[r2SCAN meta-GGA] Ru₇IrO₁₆ (space group Immm): mean vibrational frequency = 416 1/cm, Debye temp. (from avg. phonon frequency) = 797 K, width of the largest phonon bandgap = 45 1/cm, ZPE = 77.3 meV/atom, specific heat at constant volume at 298 K = 0.368 kJ/(kg K)